First-principles data

r²SCAN with a full core hole gives the mean spectrum of 56 random O atoms in non-crystalline In$_{2}$O$_{3}$ (defect-free model, absolute energies fixed by the experimental peak of ZnO, 1 eV broadening applied) (remark: such values missed their lab check; a learned potential made the glass) an oxygen K-edge XAS onset (0.25 Mb cross-section threshold) of 531.50 eV, a centroid energy of the O K-edge absorption spectrum between 528 and 548 eV of 538.23 eV, an energy position of peak 1 of 2 in the O K-edge X-ray absorption near-edge structure of 533.4 eV and an energy of the 2nd of 2 peaks in the O K-edge XANES of 537.9 eV.